{"compound": "LiSr2AgP2", "space_group": "P-6m2", "method": "r2SCAN+D4", "energy of formation [eV/atom]": -1.0}
{"compound": "Sr3Ca5N4Se", "space_group": "Cm", "method": "PET-OMat-S (machine-learned potential)", "elastic Debye temperature [K]": 272.3}